First-principles data

Q: What does r2SCAN+rVV10 give for antipolar orthorhombic (Pbca) Hf$_{0.5}$Zr$_{0.5}$O$_{2}$ doped with 3.12 cat.% Sr, charge-compensated by oxygen vacancies on 1.56% of the O sites (Zr$_{16}$Hf$_{15}$SrO$_{63}$ SQS supercell, one configuration, matched to the polar phase's (111) plane at 0% biaxial strain, own lowest-energy orientation)?
A: The average Bader charge of Sr is 1.60 e, the average Bader charge of Hf is 2.73 e, the average Bader charge of Zr is 2.69 e and the average Bader charge of O is -1.36 e.

Q: What does DD-PBE0 on HSE06 geometries give for N$_{\mathrm{O}}$–Sn$_{\mathrm{Hf}}$ in m-hafnium oxide (charge 0, spin 1/2, on the O site with 3 Hf at a mean 2.08 Å, about C1 symmetry, nucleus: Sn with 5 O at 2.03 to 2.15 Å and 1 N at 2.06 Å, part of the defect, 2.06 Å from the atom with the most spin) (remark: this charge is never the stable one)?
A: The net spin within the atom's Voronoi cell is -0.003 electrons.

Q: What does PBEsol on r2SCAN geometries give for the recoil ejection of OSiF2(OH) from the surface of α-cristobalite SiO$_{2}$(101) with 4.9 F per nm², after adding 3.7 HF per nm² (center-of-mass impulse on OSiF$_{2}$(OH) along the outward normal, with its O atom 2.60 Å below the highest atom and 1 O-Si bond to the substrate, cell area 1.63 nm², T = 0 K) (remark: not checked against measurements)?
A: The neutral OSiF$_{2}$(OH) removal energy at frozen geometry is 7.02 eV.

Task: estimate the harmonic transition-state theory on optB88-vdW//rev-vdW-DF2 result for the reaction MoH2Cp2* → MoH2(cyclo[CCHCHCHCH])(Cp)* + H* on Mo(321) precovered with 10.8 O per nm² (cell cross-section 1.67 nm^2) (remark: the same calculation in rev-vdW-DF2 missed its lab check on clean surfaces' barriers; an adsorbate's ring lies on the surface, and has nearly left its metal; an adsorbed state may be short-lived; it may split as it lands; the barrier may be too low, as DFT didn't follow the whole path; the path may rise further; only an estimate, as no saddle converged; may be too fast, as any rise to the separated fragments isn't counted).
Answer: log10 of the forward rate coefficient in s⁻¹ at 200 °C 9.2, log10 of the forward rate coefficient in s⁻¹ at 300 °C 9.8 and log10 of the forward rate coefficient in s⁻¹ at 400 °C 10.2